DFT results

LDA (VWN) run on Mg10InPb [P-62m] finished: density of states within about 0.4 eV of the Fermi level = 0.426 states/eV per atom
PBE+D3(BJ) run on Mo3ReS6Se2 [No. 156] finished: density of states within about 0.4 eV of the Fermi level = 0.248 states/eV per atom
GGA-PBEsol run on PbSi5Ge4C2 [Cm], +1.5% biaxial strain in the (001) plane finished: density of states within about 0.4 eV of the Fermi level = 0.136 states/eV per atom, energy relative to the unstrained cell = 4.838 meV/atom, mean in-plane stress, positive in tension = 2.780 GPa
GGA-PBEsol run on rhombohedral Sb (remark: doubtful) finished: density of states within about 0.4 eV of the Fermi level = 0.193 states/eV per atom